{"formula": "hydrolysis of the Si–O bond of Si(CH3)2(OH)-OSi(OH)3 (a low-k organosilicate cluster model) in aqueous solution", "case": "3 further explicit waters, in pure water, associative path", "xc": "LC-ωPBE-D3(BJ)/SMD//B3LYP-D4", "remark": "this method missed its lab check; in ωB97M-V/SMD it lies below a neighboring minimum, so is no barrier from that side", "Gibbs energy of the first transition state relative to the separated reactants (Si-O forms and 2 H transfers, 25 °C) [kJ/mol]": 116.5, "Gibbs energy of the second transition state relative to the separated reactants (H transfer, 25 °C) [kJ/mol]": 114.3}
{"formula": "wet-chemical oxidation of the Ga-P bond in GaP (Ga(OH)2(H2O)-PH2 cluster) by aqueous H2O2 containing H3O⁺", "case": "3 further explicit waters, etchant at 1 mol/L, its parts already together, multistep oxidation", "xc": "ωB97M-V/C-PCM//B3LYP-D4", "remark": "this method missed its lab check; probably too high, as this functional overestimates saddles with a long O-O bond; includes the metal's uptake of water; the metal may hold too few waters", "Gibbs energy of the first transition state relative to the separated reactants (P-O forms, O-O breaks and 2 H transfers, 25 °C) [kJ/mol]": 56.6}
{"formula": "the aqueous cleavage of the Si-Cl bond of Si(SiH3)3-Cl (a cluster model of silicon after a halogen's etch) by acid hydrolysis with H3O⁺", "case": "3 further explicit waters, etchant at 1 mol/L, associative path", "xc": "DLPNO-CCSD(T)/CBS//B3LYP-D4 plus ωB97M-V/SMD solvation", "remark": "this method missed its lab check; in ωB97M-V/SMD it lies below a neighboring minimum, so is no barrier from that side; probably too high, as the hydronium must stay beside the bond", "Gibbs energy of the first transition state relative to the separated reactants (Si-O forms, 25 °C) [kJ/mol]": 66.6}
{"formula": "cleavage of the Si–Ge bond by aqueous F⁻ in the Si(GeH3)2F-GeH3 cluster model of SiGe", "case": "3 further explicit waters, etchant at 1 mol/L, associative path", "xc": "ωB97M-V/SMD//B3LYP-D4", "remark": "this method missed its lab check; no saddle was found, so a constrained structure stands in for it; in ωB97M-V/SMD it lies below a neighboring minimum, so is no barrier from that side", "Gibbs energy of the first transition state relative to the separated reactants (Si-F forms, 25 °C) [kJ/mol]": 32.2, "Gibbs energy of the third transition state relative to the separated reactants (Si-O forms, 25 °C) [kJ/mol]": 44.1}
{"formula": "reaction of H2O2 with Hf(OH)2F–OHf(OH)3 (model compound for HfO2) in water that cleaves the Hf–O linkage but not the reagent's O–O bond", "case": "3 further explicit waters, etchant at 1 mol/L, a path on which the metal first binds the new group", "xc": "LC-ωPBE-D3(BJ)/SMD//B3LYP-D4", "remark": "this method missed its lab check; no saddle was found, so a constrained structure stands in for it; includes the metal's uptake of water; the metal may hold too few waters; forms with a further bridge, which can be much lower, were left out", "Gibbs energy of the first transition state relative to the separated reactants (Hf-O forms, 25 °C) [kJ/mol]": -47.2}
{"formula": "aqueous Si(OSiH3)(OH)2-OSiH3 + H3PO4 reaction (Si–O cleavage, SiO2 cluster model)", "case": "3 further explicit waters, etchant at 1 mol/L, associative path", "xc": "ωB97M-V/C-PCM//B3LYP-D4", "remark": "this method missed its lab check; in ωB97M-V/SMD it lies below a neighboring minimum, so is no barrier from that side", "Gibbs energy of the first transition state relative to the separated reactants (Si-O forms and H transfer, 25 °C) [kJ/mol]": 46.2, "Gibbs energy of the third transition state relative to the separated reactants (Si-O breaks, 25 °C) [kJ/mol]": 52.3}
{"formula": "Si–Si backbond rupture by F⁻ in an aqueous medium at a Si(100) site modeled as Si(OH)F-Si on an edge of a Si10 cage with H termination", "case": "3 further explicit waters, etchant at 1 mol/L, associative path", "xc": "ωB97M-V/SMD//B3LYP-D4", "remark": "this method missed its lab check; in ωB97M-V/SMD it lies below a neighboring minimum, so is no barrier from that side", "Gibbs energy of the first transition state relative to the separated reactants (Si-F forms, 25 °C) [kJ/mol]": 12.1}
{"formula": "aqueous cleavage of the Si-O bond of Si(OSiH3)2(OH)-OSiH3 (a cluster model of SiO2) by water (helped by NH4⁺)", "case": "3 further explicit waters, etchant at 1 mol/L, associative path", "xc": "ωB97M-V/C-PCM//B3LYP-D4", "remark": "this method missed its lab check; in ωB97M-V/SMD it lies below a neighboring minimum, so is no barrier from that side", "Gibbs energy of the first transition state relative to the separated reactants (Si-O forms and 2 H transfers, 25 °C) [kJ/mol]": 100.7, "Gibbs energy of the second transition state relative to the separated reactants (H transfer, 25 °C) [kJ/mol]": 87.8, "Gibbs energy of the third transition state relative to the separated reactants (Si-O breaks, 25 °C) [kJ/mol]": 79.9}
{"formula": "aqueous HO2⁻ oxidation of the Si–Ge bond in SiGe below its native oxide (modeled by the cluster Si(OSiH3)3-GeH3)", "case": "3 further explicit waters, etchant at 1 mol/L, multistep oxidation", "xc": "ωB97M-V/C-PCM//B3LYP-D4", "remark": "this method missed its lab check; no saddle was found, so a constrained structure stands in for it", "Gibbs energy of the first transition state relative to the separated reactants (Si-O forms, 25 °C) [kJ/mol]": 33.8}
{"formula": "the aqueous oxidation of the Ge-H bond of Ge(SiH3)F2-H (a cluster model of SiGe) by H2O2", "case": "3 further explicit waters, etchant at 1 mol/L, multistep oxidation", "xc": "ωB97M-V/SMD//B3LYP-D4", "remark": "this method missed its lab check; in ωB97M-V/SMD it lies below a neighboring minimum, so is no barrier from that side", "Gibbs energy of the first transition state relative to the separated reactants (Ge-O forms and H transfer, 25 °C) [kJ/mol]": 42.9}
{"formula": "aqueous cleavage of the Si-F bond of SiF3-F by HO2⁻ (keeping its O-O bond)", "case": "3 further explicit waters, etchant at 1 mol/L, associative path", "xc": "LC-ωPBE-D3(BJ)/SMD//B3LYP-D4", "remark": "this method missed its lab check; no saddle was found, so a constrained structure stands in for it", "Gibbs energy of the first transition state relative to the separated reactants (Si-O forms, 25 °C) [kJ/mol]": 20.7}
{"formula": "OH⁻ attack on a SiF3-OSiH3 cluster representing SiO2 with Si–O bond rupture in aqueous medium", "case": "3 further explicit waters, etchant at 1 mol/L, associative path", "xc": "ωB97M-V/C-PCM//B3LYP-D4", "remark": "this method missed its lab check; no saddle was found, so a constrained structure stands in for it; in ωB97M-V/SMD it lies below a neighboring minimum, so is no barrier from that side", "Gibbs energy of the first transition state relative to the separated reactants (Si-O forms and H transfer, 25 °C) [kJ/mol]": 37.7}
{"formula": "peracetic acid-mediated oxidation of the Si–H bond of Si(GeH3)(SiH3)(OH)-H (a molecular model of SiGe) in water", "case": "3 further explicit waters, etchant at 1 mol/L, multistep oxidation", "xc": "r²SCAN-D4/SMD//B3LYP-D4", "remark": "this method missed its lab check; in ωB97M-V/SMD it lies below a neighboring minimum, so is no barrier from that side", "Gibbs energy of the first transition state relative to the separated reactants (Si-O forms and 2 H transfers, 25 °C) [kJ/mol]": 57.2, "Gibbs energy of the second transition state relative to the separated reactants (2 H transfers, 25 °C) [kJ/mol]": 57.9}
{"formula": "hydrolysis of SiF3–OSiH3 (a cluster mimicking SiO2) at the Si–O bond promoted by NH3(aq)", "case": "3 further explicit waters, etchant at 1 mol/L, associative path", "xc": "LC-ωPBE-D3(BJ)/SMD//B3LYP-D4", "remark": "this method missed its lab check; no saddle was found, so a constrained structure stands in for it; in ωB97M-V/SMD it lies below a neighboring minimum, so is no barrier from that side", "Gibbs energy of the first transition state relative to the separated reactants (Si-O forms, 25 °C) [kJ/mol]": 30.9}
{"formula": "the aqueous oxidation of the Si-C bond of Si(OH)3-CH2SiH3 (a cluster model of SiC or SiCO) by H2O2", "case": "3 further explicit waters, etchant at 1 mol/L, multistep oxidation", "xc": "r²SCAN-D4/SMD//B3LYP-D4", "remark": "this method missed its lab check; in ωB97M-V/SMD it lies below a neighboring minimum, so is no barrier from that side", "Gibbs energy of the first transition state relative to the separated reactants (Si-O forms and 2 H transfers, 25 °C) [kJ/mol]": 76.6}
{"formula": "SiF3-NHSiH3 + NH4⁺/HF2⁻ reaction in water (Si–N cleavage, silicon nitride cluster model)", "case": "3 further explicit waters, etchant at 1 mol/L, its parts already together, associative path", "xc": "ωB97M-V/C-PCM//B3LYP-D4", "remark": "this method missed its lab check; the vibrations don't confirm a saddle", "Gibbs energy of the first transition state relative to the separated reactants (Si-F forms, 25 °C) [kJ/mol]": 34.4}